Computed values

With r2SCAN+rVV10, we obtain for Ca3YSe4 (Cmmm) a C44 of 30.7 GPa, a C55 of 65.0 GPa and a C66 of 30.7 GPa.
Calculations on Mg2NiIn8 (P4/mmm) with r2SCAN meta-GGA yield a C11 of 81.0 GPa, a C12 of 39.6 GPa, a C13 of 41.0 GPa, a C33 of 66.5 GPa, a C44 of 7.6 GPa and a C66 of 18.6 GPa.
With r2SCAN meta-GGA, we obtain for ScTi2Zn3 (P4/mmm) a C11 of 129 GPa, a C12 of 93.3 GPa, a C13 of 86.5 GPa, a C33 of 142 GPa, a C44 of 92.7 GPa and a C66 of 103 GPa.
With r2SCAN meta-GGA, we obtain for CaAu5In (I-4m2) a C11 of 137 GPa, a C12 of 91.6 GPa, a C13 of 81.7 GPa, a C33 of 178 GPa, a C44 of 9.5 GPa and a C66 of 29.0 GPa.